Simulation summary

With r2SCAN+rVV10, averaged at 300 K, we obtain for tetragonal Mn2KPSe [#107] an average effective mass of holes of 0.49 m_e. Calculations on rhombohedral CrCuSe2 [#160] with r2SCAN, averaged at 300 K yield an average effective mass of holes of 0.87 m_e. Calculations on rhombohedral CdSrGe2O6 [#146] with r2SCAN, averaged at 300 K yield an average effective mass of holes of 3.93 m_e. Calculations on monoclinic RhI2Br [#12] with r2SCAN+D4, averaged at 300 K yield an average effective mass of holes of 2.82 m_e.